harmonic transition-state theory on optB88-vdW//rev-vdW-DF2 gives decomposition of adsorbed CCO to adsorbed CO and adsorbed atomic carbon on the Ir(100) surface (remark: the same calculation in rev-vdW-DF2 missed its lab check on barriers) a log10 of the forward rate constant in s⁻¹ (200 °C) of 6.3, a log10 of the forward rate constant in s⁻¹ (300 °C) of 7.4, a log10 of the forward rate constant in s⁻¹ (400 °C) of 8.2 and a log10 of the backward rate constant in s⁻¹ (300 °C, per site at unit coverages) of -1.3.
harmonic transition-state theory on r²SCAN+rVV10//rev-vdW-DF2 gives the reaction RhCp(CO)2* → Rh(CO)2* + (Cp)* on Rh(211) precovered with 7.9 O per nm² (periodic surface cell of 1.78 square nanometres) (remark: the same calculation in rev-vdW-DF2 missed its lab check on clean surfaces' barriers; the layer rearranges into a higher form than its reference, and a lower one may exist; an adsorbate's ring lies on the surface, and has nearly left its metal; the slab's lower magnetic state isn't used; may be too fast, as any rise to the separated fragments isn't counted) a log10 of the forward rate constant in s⁻¹ (200 °C) of 5.5, a log10 of the forward rate constant in s⁻¹ (300 °C) of 6.9 and a log10 of the forward rate constant in s⁻¹ (400 °C) of 7.8.
harmonic transition-state theory on rev-vdW-DF2 gives the reaction CH3OH* → CH3* + OH* on Ru(0001) precovered with 5.9 O per nm² (1.02 nm² cell) (remark: this method missed its lab check on clean surfaces' barriers) a log10 of the forward rate constant in s⁻¹ (200 °C) of -6.4, a log10 of the forward rate constant in s⁻¹ (300 °C) of -2.9, a log10 of the forward rate constant in s⁻¹ (400 °C) of -0.5, a log10 of the backward rate constant in s⁻¹ (300 °C, per site at unit coverages) of -3.6 and a log10 of the reaction probability per collision from the gas (300 °C, if the layer doesn't block it) of -11.1.
harmonic transition-state theory on optB88-vdW//rev-vdW-DF2 predicts that the reaction Ru(C6H6)(chd)* → Ru(chd)* + C6H6* on Al-terminated RuAl(100) precovered with 16.1 H per nm² (1.61 nm² cell, chd: 1,3-cyclohexadiene) (remark: the same calculation in rev-vdW-DF2 missed its lab check on clean surfaces' barriers; DFT didn't follow the whole path; may be too fast, as any rise to the separated fragments isn't counted) has a log10 of the forward rate constant in s⁻¹ (200 °C) of 0.7, a log10 of the forward rate constant in s⁻¹ (300 °C) of 2.9 and a log10 of the forward rate constant in s⁻¹ (400 °C) of 4.5.
harmonic transition-state theory on rev-vdW-DF2 gives the surface reaction SiH(CH3)3_ads → SiH(CH3)2_ads + CH3_ads on Mo(110) with a Br precoverage of 5.3 × 10¹⁴ atoms/cm² (periodic surface cell of 1.12 square nanometres) (remark: this method missed its lab check on clean surfaces' barriers; the layer rearranges into a higher form than its reference, and a lower one may exist; only an estimate, as no saddle converged; may be too fast, as any rise to the separated fragments isn't counted) a log10 of the forward rate constant in s⁻¹ (200 °C) of 4.6, a log10 of the forward rate constant in s⁻¹ (300 °C) of 5.7 and a log10 of the forward rate constant in s⁻¹ (400 °C) of 6.5.
harmonic transition-state theory on optB88-vdW//rev-vdW-DF2 predicts that the elementary step NH3(ads) + I(ads) → NH2(ads) + HI(ads) on D023-ZrAl3(110) (Al termination) (remark: the same calculation in rev-vdW-DF2 missed its lab check on barriers) has a log10 of the forward rate constant in s⁻¹ (200 °C, per site at unit coverages) of -6.4, a log10 of the forward rate constant in s⁻¹ (300 °C, per site at unit coverages) of -3.2, a log10 of the forward rate constant in s⁻¹ (400 °C, per site at unit coverages) of -0.9 and a log10 of the backward rate constant in s⁻¹ (300 °C, per site at unit coverages) of 4.7.